DFT-r2SCAN gives La₄Ti₃O₁₂ in R3̄ (under biaxial strain of +2.4% in the (112̄0) plane) a static k value of 92.9. DFT-PBEsol gives thallium vanadium sulfide (Tl₃VS₄) in I4̄3m a static k value of 22.0. DFT-PBEsol predicts that Ga₂Al₃P₃As₂ in Imm2 (pressurized to 1 GPa) has a static k value of 11.8. DFT-PBEsol gives Al₂TeSSe in Cc (cell parameters taken from Ga₂TeSSe) a static k value of 8.1. DFT-PBEsol gives Mg3V2O8 in Cmce a static k value of 9.4. Experiment gives it a static permittivity of 9.4 (ceramic, microwave frequency). DFT-PBEsol predicts that CaInO₂Br in C2/m has a static k value of 10.5. DFT-PBEsol gives Hf₂TiGeO₈ in C222 (cell parameters taken from Hf₂SnGeO₈) (remark: doubtful: two programs disagree under PBEsol) a static k value of 86.7. DFT-r2SCAN predicts that Ag2ZnSiS4 in Pmn21 has a static k value of 8.5. DFT-PBEsol predicts that Na₂CdZn₃AlGaS₈ in P1 has a static k value of 8.3. DFT-PBEsol predicts that Rb₂Li₂ThO₄ in C2/m (under biaxial strain of +1.5% in the (010) plane) has a static k value of 14.8. DFT-PBEsol gives In2Al3PAs4 in I-4m2 (remark: doubtful) a static k value of 13.4. DFT-PBEsol predicts that Na₂LaBiSe₄ in P2/m has a static k value of 26.2. DFT-PBEsol gives lithium platinate (Li₂PtO₃) in C2/m a static k value of 19.2. DFT-PBEsol predicts that Sr₂La₂Ag₂SeS₅ in Cm (remark: doubtful) has a static k value of 16.6. DFT-r2SCAN gives MgZn₃Se₃Te in Amm2 a static k value of 9.1. DFT-PBEsol predicts that Rb₂ScInI₄Br₂ in P1̄ has a static k value of 13.1. DFT-PBEsol gives YInO3 in Pnma (+2.25% shear strain between [001] and [010]) a static k value of 42.9. In experiments on unstrained YInO3 (hexagonal, P63cm), the static permittivity is 10 (298 K, impedance analysis). DFT-r2SCAN gives K₂MgZnSTe₂ in Cm (cell parameters taken from K₂ZnCdSTe₂) a static k value of 9.6. DFT-PBEsol gives K₂RbBiF₆ in R3 (under biaxial strain of +3% in the (112̄0) plane, other dimensions fixed) a static k value of 7.2. DFT-r2SCAN predicts that Li4CuNBrCl in Imm2 (-1% biaxial strain in the (010) plane) has a static k value of 9.0. DFT-r2SCAN predicts that Ag₃TaSSe₃ in R3m has a static k value of 5.2. DFT-PBEsol predicts that Ag₄TiTeS₃ in Cm has a static k value of 10.7. DFT-r2SCAN predicts that Ba₂Ga₂Al₂Se₇S in Cm has a static k value of 8.7. DFT-r2SCAN gives NaBa₂AgBr₆ in R3 (pressurized to 1 GPa) a static k value of 7.4.